Task: estimate the hybrid DFT (HSE06) result for the H_{i} defect in zinc-blende BN (net magnetization 1 μB (q = 0), 0 μB (q = -1), metastable geometry for q = 0) (remark: such energies were too low in their lab check).
Answer: vertical emission energy if radiative (electron capture at charge 0) 0.89 eV, vertical photoionization energy (electron release from charge -1) 3.82 eV, vertical emission energy if radiative (hole capture at charge -1) 1.97 eV and vertical photoionization energy (hole release from charge 0) 4.89 eV

Q: What does HISS give for the Ga_{i} defect in GaP (total magnetization (μB): 0 for q = +3, 1 for q = +2) (remark: such values missed their lab check)?
A: The vertical emission energy if radiative (electron capture at charge +3) is 1.93 eV, the vertical photoionization energy (electron release from charge +2) is 2.24 eV, the vertical emission energy if radiative (hole capture at charge +2) is 0.30 eV and the vertical photoionization energy (hole release from charge +3) is 0.61 eV.

Q: What does hybrid DFT (HSE06) give for Fe on La's site in hexagonal La2O3 in P-3m1 (net spin 5 μB at charge 0 and 4 μB at charge -1) (remark: such energies were too low in their lab check)?
A: The vertical emission energy if radiative (electron capture at charge 0) is 0.82 eV and the vertical photoionization energy (electron release from charge -1) is 3.94 eV.

Q: What does HISS give for the P_{Se} defect in 2H-WSe2 in P63/mmc (total magnetization (μB): 1 for q = 0, 0 for q = -1) (remark: such values missed their lab check)?
A: The vertical emission energy if radiative (electron capture at charge 0) is 1.39 eV and the vertical photoionization energy (hole release from charge 0) is 0.14 eV.

Task: estimate the HISS result for the Pt_{Zr} defect in baddeleyite (ZrO2) (net magnetization 1 μB (q = -1), 0 μB (q = -2), metastable geometry for q = -1) (remark: one charge is never the lowest (negative U); the host also self-traps holes; such values missed their lab check).
Answer: vertical emission energy if radiative (hole capture at charge -2) 1.78 eV and vertical photoionization energy (hole release from charge -1) 3.99 eV

Q: What does DD-r2SCAN give for C on O's site next to Si on Hf's site in monoclinic HfO2 in P21/c (on the O site with 4 Hf neighbours at a mean 2.20 Å, net spin 1 μB at charge +1 and 0 μB at charge 0) (remark: it has rearranged away from the named sites; one charge is never the lowest (negative U); such values missed their lab check)?
A: The vertical emission energy if radiative (electron capture at charge +1) is 1.26 eV and the vertical photoionization energy (electron release from charge 0) is 3.72 eV.

Task: estimate the hybrid DFT (HSE06) result for the H_{i}-C_{O} complex in ordered Hf0.5Zr0.5O2 in Pc (1Hf+2Zr-coordinated O site (mean 2.11 Å), net spin polarization 0 μB in the +1 charge state and 1 μB in the 0 charge state) (remark: a lower electronic state was found; one charge is never the lowest (negative U); the host also self-traps holes; such energies were too low in their lab check).
Answer: vertical emission energy if radiative (hole capture at charge 0) 0.72 eV

Q: What does DFT (r2SCAN) give for the V_{O}-Al_{Si} complex in α-quartz SiO2 in P3221 (net magnetization 0 μB (q = +1), 1 μB (q = 0), metastable geometry for q = +1) (remark: it has rearranged away from the named sites; one charge is never the lowest (negative U); such energies were too low in their lab check)?
A: The vertical emission energy if radiative (electron capture at charge +1) is 1.02 eV, the vertical photoionization energy (electron release from charge 0) is 6.56 eV, the vertical emission energy if radiative (hole capture at charge 0) is 0.05 eV and the vertical photoionization energy (hole release from charge +1) is 5.59 eV.

Q: What does hybrid DFT (HSE06) give for the H_{i}-Si_{C} complex in C in Fd-3m (net magnetization 0 μB (q = +1), 1 μB (q = 0), metastable geometry for q = +1) (remark: the pair isn't bound at some charges; such energies were too low in their lab check)?
A: The vertical emission energy if radiative (electron capture at charge +1) is 1.24 eV, the vertical photoionization energy (electron release from charge 0) is 4.03 eV, the vertical emission energy if radiative (hole capture at charge 0) is 1.27 eV and the vertical photoionization energy (hole release from charge +1) is 4.06 eV.

Q: What does hybrid DFT (HSE06) give for S on As's site next to interstitial H in zinc-blende GaAs in F-43m (net spin 0 μB at charge +2 and 1 μB at charge +1, in a metastable form at charge +1) (remark: one charge is never the lowest (negative U); the pair isn't bound at some charges; such energies were too low in their lab check)?
A: The vertical emission energy if radiative (electron capture at charge +2) is 0.09 eV, the vertical photoionization energy (electron release from charge +1) is 0.82 eV, the vertical emission energy if radiative (hole capture at charge +1) is 0.54 eV and the vertical photoionization energy (hole release from charge +2) is 1.26 eV.

Q: What does HISS give for the Pt_{Si}-B_{Si} complex in Si (total magnetization (μB): 0 for q = +1, 1 for q = 0) (remark: such values missed their lab check)?
A: The vertical emission energy if radiative (electron capture at charge +1) is 0.96 eV, the vertical photoionization energy (electron release from charge 0) is 1.16 eV, the vertical emission energy if radiative (hole capture at charge 0) is 0.26 eV and the vertical photoionization energy (hole release from charge +1) is 0.46 eV.

Task: estimate the DD-r2SCAN result for the Sb_{N} defect in AlN (total magnetization (μB): 3 for q = +3, 2 for q = +2) (remark: the spin is unsure; such values missed their lab check).
Answer: vertical emission energy if radiative (electron capture at charge +3) 4.60 eV, vertical photoionization energy (electron release from charge +2) 6.01 eV, vertical emission energy if radiative (hole capture at charge +2) 0.64 eV and vertical photoionization energy (hole release from charge +3) 2.05 eV

Q: What does DD-r2SCAN give for the Sn_{Y} defect in bixbyite Y2O3 (Y site in a shell of 6 O, mean radius 2.28 Å, charge states 0 and -1 with net moments of 1 μB and 0 μB respectively) (remark: one charge is never the lowest (negative U); the host also self-traps holes; such values missed their lab check)?
A: The vertical emission energy if radiative (hole capture at charge -1) is 2.85 eV and the vertical photoionization energy (hole release from charge 0) is 5.79 eV.

Q: What does HISS give for F on O's site next to a vacancy of Ga in beta-Ga2O3 in C2/m (on the Ga site with 4 O neighbours at a mean 1.84 Å and the O site with 3 Ga neighbours at a mean 1.91 Å, net spin 1 μB at charge -1 and 0 μB at charge -2, in a metastable form at charge -1) (remark: such values missed their lab check)?
A: The vertical emission energy if radiative (electron capture at charge -1) is 1.69 eV and the vertical photoionization energy (electron release from charge -2) is 4.65 eV.

Task: estimate the DD-r2SCAN result for Hf on Al's site next to interstitial H in alpha-Al2O3 in R-3c (net spin 0 μB at charge +2 and 1 μB at charge +1, in a metastable form at charge +2) (remark: one charge is never the lowest (negative U); the pair isn't bound at some charges; such values missed their lab check).
Answer: vertical emission energy if radiative (electron capture at charge +2) 1.79 eV, vertical photoionization energy (electron release from charge +1) 9.13 eV, vertical emission energy if radiative (hole capture at charge +1) 1.02 eV and vertical photoionization energy (hole release from charge +2) 8.36 eV

Task: estimate the DD-r2SCAN result for the V_{N}-Ti_{Si} complex in beta-Si3N4 (N site with 3 Si ligands, mean bond length 1.74 Å, net spin moment 0 μB when the charge is -1 and 1 μB when it is -2, metastable geometry at charge -1) (remark: such values missed their lab check).
Answer: vertical emission energy if radiative (electron capture at charge -1) 2.08 eV, vertical photoionization energy (electron release from charge -2) 3.35 eV, vertical emission energy if radiative (hole capture at charge -2) 3.60 eV and vertical photoionization energy (hole release from charge -1) 4.87 eV